According to TPSS, In1 N6 Sc2 Y3 (#65) has a calculated minimum direct band gap of 0.599 eV.
According to DFT-PBEsol, Al1 B2 N3 (#119) (+2.25% (110) biaxial strain, out-of-plane dimension fixed) has a calculated minimum direct band gap of 3.467 eV.
According to M06, As1 Li1 O4 Zn1 (#82) (lattice fixed to that of LiZnPO₄) has a calculated minimum direct band gap of 6.444 eV.
At the DFT-HSE06 level, La1 Na1 O6 Ti2 (#146) shows a calculated minimum direct band gap of 3.947 eV, a harmonic average of the effective mass of holes over crystal directions of 2.214 m0, a G_VRH of 59.94 GPa, a Young's modulus (Voigt–Reuss–Hill average) of 158.1 GPa, a C11 of 302.6 GPa and a C12 of 121.3 GPa.
At the DFT-HSE06 level, full-Heusler NbFe2Al (Fm-3m) (-1% biaxial strain in the (110) plane) shows a calculated minimum direct band gap of 1.052 eV, a strain-induced change in total energy of 4.491 meV atom⁻¹ and a mean biaxial stress (tension positive) of -5.494 GPa.
According to DFT-HSE06, Li1 S1 Tl1 (#156) (+2.25% [0001]/[11̄00] shear strain) has a calculated minimum direct band gap of 2.596 eV.
At the DFT-r2SCAN level, F6 K1 Ta1 (#225) shows a calculated minimum direct band gap of 7.256 eV.
According to HSEsol, H2 Li1 N1 (#113) has a calculated minimum direct band gap of 5.083 eV.
At the optB88-vdW level, B2 N1 P1 (#26) (-1.2% equibiaxial strain in (100)) shows a calculated minimum direct band gap of 1.095 eV.
At the HISS level, Au1 Cu1 In2 O4 (#187) (pressure: 4 GPa) shows a calculated minimum direct band gap of 3.737 eV.
According to DFT-HSE06, chalcopyrite MgGeP₂ has a calculated minimum direct band gap of 2.108 eV. As measured, MgGeP2 (sphalerite, F-43m) has a band gap of 2.0 eV.
At the DFT-HSE06 level, As2 Sn2 Te5 (#164) shows a calculated minimum direct band gap of 0.307 eV.
At the DFT-HSE06 level, Cu2 S4 Si1 Zn1 (#7) (-1.2% equibiaxial strain in (100)) shows a calculated minimum direct band gap of 3.093 eV. Experiment gives unstrained Cu2 S4 Si1 Zn1 (wurtz-stannite, Pmn21) a smallest direct gap of 3.32 eV (300 K).
According to DFT-HSE06, Mg4 O7 Zn3 (#139) has a calculated minimum direct band gap of 4.550 eV.
According to DD-r2SCANH, Al4P3As (I-42m) (-1.2% uniaxial strain along [001]) has a calculated minimum direct band gap of 2.305 eV.
According to DD-RSH-CAM, InAl5Sb6 (C222) has a calculated minimum direct band gap of 1.670 eV.
According to DD-RSH-CAM+SOC, Br4 Cl1 I1 La2 (#38) (pressure: 4 GPa) has a calculated minimum direct band gap of 3.802 eV.
At the DFT-HSE06 level, Ca1 Mg3 N6 Ta2 (#1) shows a calculated minimum direct band gap of 4.264 eV.
According to DFT-PBEsol, Li1 Na1 Se1 (#166) has a calculated minimum direct band gap of 2.528 eV.
According to DFT-r2SCAN, Ag1 Sc1 Se2 (#166) has a calculated minimum direct band gap of 1.784 eV.
According to PBE0, Au1 Hf1 In1 (#216) (+2% equibiaxial strain in (001)) has a calculated minimum direct band gap of 1.649 eV.
According to DD-r2SCANH, K1 Mg4 Sb3 (#166) (+3% equibiaxial strain in (0001)) has a calculated minimum direct band gap of 1.444 eV.
According to HSE06+D3, In4 S1 Se1 Te2 (#160) has a calculated minimum direct band gap of 0.973 eV.
According to SCAN, Al2 N4 Sc1 Y1 (#10) has a calculated minimum direct band gap of 1.079 eV.
At the TASK level, Cd4SeSPo2 (I-4) shows a calculated minimum direct band gap of 1.088 eV.
According to DFT-r2SCAN, AuCuF6 (R-3) (+4.5% shear strain between [0001] and [11-20]) (remark: doubtful: the gap is so narrow that the bands may be crossed or inverted) has a calculated minimum direct band gap of 0.315 eV.
According to DD-RSH-CAM, O8 P2 Sn1 Sr1 (#12) has a calculated minimum direct band gap of 8.624 eV.
According to DFT-HSE06, ScNaTe2 (P-421m) has a calculated minimum direct band gap of 1.345 eV.
According to SCAN, Hf1 S3 Se5 Sn3 (#156) (uniaxially strained by +1% along [112̄0]) has a calculated minimum direct band gap of 1.131 eV.
At the HSEsol level, Al1 B2 P3 (#156) (+1.5% strain along the [0001] axis, no transverse cell relaxation) shows a calculated minimum direct band gap of 2.146 eV.
At the AM05 level, Ba1 O1 S1 Zn1 (#63) shows a calculated minimum direct band gap of 2.439 eV.
At the r2SCAN50 level, Al2 As1 P1 Se6 Te2 (#1) shows a calculated minimum direct band gap of 3.421 eV.